defect chalcopyrite ZnGa₂S₄; r2SCAN; hole polaron level above the VBM: 0.71 eV; energy gain upon hole self-trapping: 0.10 eV